We ran DFT (r2SCAN) on monoclinic CuGa2LaPt4 in C2/m, #12 ((001) biaxial strain, ε = +1.5%) and found that its density of electronic states g(E) within roughly 0.2 eV on either side of the Fermi level is 0.410 states/eV per atom, its strain energy is 6.310 meV atom⁻¹ and its mean in-plane stress σ∥ (positive = tensile) is 3.918 GPa. We ran LDA+U on monoclinic In2NaNi2 in C2/m, #12 (in the unit cell of SrNi2In2) and found that its density of electronic states g(E) within roughly 0.2 eV on either side of the Fermi level is 0.587 states/eV per atom. When ZnMnO2F2 in Cmmm is calculated with DFT (LDA), the density of electronic states g(E) within roughly 0.2 eV on either side of the Fermi level is 0.510 states/eV per atom, the near-EF spin polarization is 97.88 % and the largest on-site spin moment is 3.160 Bohr magnetons. We ran HSE03 on tetragonal Pd5Ti3 in P4/mmm, #123 (+2.4% strain along [100], no Poisson relaxation) and found that its density of electronic states g(E) within roughly 0.2 eV on either side of the Fermi level is 0.525 states/eV per atom, its strain energy is 5.676 meV atom⁻¹ and its σ (uniaxial, tension positive) is 4.894 GPa. We ran DFT (r2SCAN) on tetragonal Au4MnSe4 in I-42m, #121 and found that its density of electronic states g(E) within roughly 0.2 eV on either side of the Fermi level is 0.467 states/eV per atom, its near-EF spin polarization is 31.73 % and its largest on-site spin moment is 4.303 Bohr magnetons. When rhombohedral MoN4Ti3 in R-3m, #166 ((0001) biaxial strain, ε = +3%) is calculated with DFT (r2SCAN), the density of electronic states g(E) within roughly 0.2 eV on either side of the Fermi level is 0.492 states/eV per atom, the strain energy is 25.09 meV atom⁻¹ and the mean in-plane stress σ∥ (positive = tensile) is 13.97 GPa. When tetragonal SeTa2 in P4/nmm, #129 ((001) biaxial strain, ε = -2%) is calculated with DFT (LDA), the density of electronic states g(E) within roughly 0.2 eV on either side of the Fermi level is 0.726 states/eV per atom. When Heusler FeCo2Ge in Fm-3m (-2% biaxial strain in the (110) plane) is calculated with SOGGA (remark: doubtful: the average over energy may be far from the value at the Fermi level itself, and can even change the other way), the density of electronic states g(E) within roughly 0.2 eV on either side of the Fermi level is 1.169 states/eV per atom. We ran r2SCAN-L on orthorhombic Al2Lu4PdPt in Pmm2, #25 and found that its density of electronic states g(E) within roughly 0.2 eV on either side of the Fermi level is 0.812 states/eV per atom. We ran DFT (LDA) on rhombohedral CrN4Nb2Ti in R3m, #160 and found that its density of electronic states g(E) within roughly 0.2 eV on either side of the Fermi level is 0.478 states/eV per atom, its near-EF spin polarization is 4.94 % and its largest on-site spin moment is 1.979 Bohr magnetons. We ran DFT-PBEsol on Ti3W5 in Im-3m and found that its density of electronic states g(E) within roughly 0.2 eV on either side of the Fermi level is 1.266 states/eV per atom, its arithmetic mean of the Voigt and Reuss shear moduli is 61.95 GPa, its aggregate Young's modulus Y (VRH) is 170.8 GPa, its elastic stiffness constant C11 is 319.1 GPa, its elastic stiffness constant C12 is 193.1 GPa and its elastic stiffness constant C44 is 61.25 GPa. We ran DFT (r2SCAN) on cubic AgMg2Ni in Fm-3m, #225 and found that its density of electronic states g(E) within roughly 0.2 eV on either side of the Fermi level is 0.420 states/eV per atom, its mean Fermi speed is 8.081 10⁵ m/s, its arithmetic mean of the Voigt and Reuss shear moduli is 33.23 GPa, its aggregate Young's modulus Y (VRH) is 87.86 GPa, its elastic stiffness constant C11 is 100.7 GPa and its elastic stiffness constant C12 is 73.20 GPa.